First-principles data

With r2SCAN meta-GGA, we obtain for the (001) surface of Mo3Pd2N (P4132) (6.8 Å film) a specific surface energy of 2.72 J m⁻². With HSE06 hybrid DFT, we obtain for the (010) surface plane of Sr-Zn-Al compound Sr2ZnAl3 (Cm) (11.7 Å thick) (remark: doubtful: it includes the strain energy of another functional's geometry) a specific surface energy of 0.89 J m⁻². With r2SCAN+D3(BJ)-ATM+SOC, we obtain for the (10-10) surface plane of cesium rubidium copper antimonide (Cs3Rb2CuSb2) (R-3m) (9.0 Å thick) (remark: doubtful: the cells may differ in a second way, such as a distortion that only some of them made, so their differences needn't come from the stated change) a specific surface energy of 0.39 J m⁻². With PBEsol+D3(BJ), we obtain for the (100) ordered Mg0.25Zn0.75O surface (I4/mmm) (10.6 Å thick) (remark: doubtful: it includes the strain energy of another functional's geometry) a specific surface energy of 1.28 J m⁻². With r2SCAN meta-GGA, we obtain for the (100) surface plane of barium gallium silicide (BaGa2Si2) (Cmcm) (6.4 Å thick) a specific surface energy of 0.79 J m⁻². As measured, In (I4/mmm) has a mean surface energy of 0.63 J/m² (generally measured just below melting point). Calculations on the (11-20) indium metal surface (P63/m) (8.8 Å thick) with r2SCAN meta-GGA yield a specific surface energy of 0.30 J m⁻². With HSE06 hybrid DFT, we obtain for the (010) surface plane of hafnium titanium nitride (Hf2TiN) (Immm) (4.1 Å thick) (remark: doubtful: it includes the strain energy of another functional's geometry) a specific surface energy of 1.91 J m⁻². Calculations on the (100) surface plane of strontium iridium silicide (SrIr2Si2) (P4/nmm) (6.2 Å thick) with SCAN+rVV10 (remark: doubtful: it includes the strain energy of another functional's geometry) yield a specific surface energy of 1.66 J m⁻². Calculations on the (110) surface of Ti2Al3 (P4/m) (8.9 Å film) with EAM (force field) yield a specific surface energy of 1.50 J m⁻². Calculations on the (100) surface plane of yttrium tantalum iridium antimonide (YTaIr2Sb2) (Pmn21) (11.2 Å thick) with DFT-LDA (remark: doubtful: it includes the strain energy of another functional's geometry) yield a specific surface energy of 1.91 J m⁻². With PET-OMAD-S (machine-learned potential), we obtain for the (010) surface plane of zirconium niobium silicide (ZrNbSi) (Pnma) (5.4 Å thick) a specific surface energy of 2.44 J m⁻². With HSE06 hybrid DFT, we obtain for the (100) surface plane of potassium thallium selenide (KTlSe2) (I4/mcm) (12.0 Å thick) a specific surface energy of 0.17 J m⁻². Calculations on the (100) surface plane of Ti-Zn-Al compound Ti2ZnAl3 (Cmmm) (3.8 Å thick) with DFT (PBEsol) yield a specific surface energy of 1.99 J m⁻². With HSE06 hybrid DFT, we obtain for the (10-11) surface plane of Mo-Ni compound Mo6Ni7 (R-3m) (4.0 Å thick) (remark: doubtful: it includes the strain energy of another functional's geometry) a specific surface energy of 2.66 J m⁻². Calculations on the (100) surface plane of scandium nickel phosphide (ScNiP) (Pnma) (9.4 Å thick) with r2SCAN meta-GGA yield a specific surface energy of 2.21 J m⁻². Calculations on the (101) surface plane of Ta-Sn compound TaSn2 (I4/mcm) (4.3 Å thick) with PET-OMat-S (machine-learned potential) (remark: doubtful: the cells may differ in a second way, such as a distortion that only some of them made, so their differences needn't come from the stated change) yield a specific surface energy of 0.85 J m⁻². Calculations on the (100) surface of ZrNi2Si2 (P4/nmm) (5.7 Å film) with r2SCAN meta-GGA yield a specific surface energy of 2.09 J m⁻². Calculations on the (100) surface plane of Pd-Cu compound PdCu3 (I4/mmm) (5.5 Å thick) with HSE06 hybrid DFT (remark: doubtful: it includes the strain energy of another functional's geometry) yield a specific surface energy of 1.42 J m⁻². Calculations on the (11-20) surface of GaAl3P2As2 (P3m1) (9.8 Å film) with DFT (PBEsol) yield a specific surface energy of 0.77 J m⁻². With MS0, we obtain for the (0001) surface of Nb3Se4 (P63/m) (5.1 Å film) (remark: doubtful: it includes the strain energy of another functional's geometry) a specific surface energy of 0.91 J m⁻². Calculations on the (001) surface of TiV5W6 (Immm) (13.0 Å film) with HSE06 hybrid DFT (remark: doubtful: it includes the strain energy of another functional's geometry) yield a specific surface energy of 3.25 J m⁻². Calculations on the (110) surface of CsLiSeO4 (F-43m) (5.8 Å film) with r2SCAN+rVV10 yield a specific surface energy of 0.29 J m⁻². With sX-LDA, we obtain for the (111) surface of α′-Ag3In (Pm-3m) (9.6 Å film) (remark: doubtful: it includes the strain energy of another functional's geometry) a specific surface energy of 0.71 J m⁻². Calculations on the (10-10) surface plane of Co-Ni compound Co3Ni (P63/mmc) (8.5 Å thick) with HSE06 hybrid DFT (remark: doubtful: it includes the strain energy of another functional's geometry) yield a specific surface energy of 1.70 J m⁻².